First-principles data

r2SCAN run on Ca2Pd7GaP3 (I-4m2) finished: shear modulus = 35.2 GPa, Young's modulus = 96.8 GPa, negative ratio of transverse to axial strain = 0.38, volumetric mass density = 7.52 g/cc, bulk modulus = 128 GPa, universal anisotropy = 0.61
r²SCAN+U run on CeYCl5 (P21/m) finished: me*[010] = 5.7 m_0
r2SCAN run on monoclinic Y4CuPSe2 (No. 10) finished: R at λ = 450 nm = 31 %, R at λ = 550 nm = 24 %, R at λ = 633 nm = 25 %, R at λ = 650 nm = 28 %
r2SCAN run on cubic ScTiFe4 (No. 216) finished: color coordinate L* = 82, CIELAB a* = 2, b* value = 6, metric chroma C*ab = 7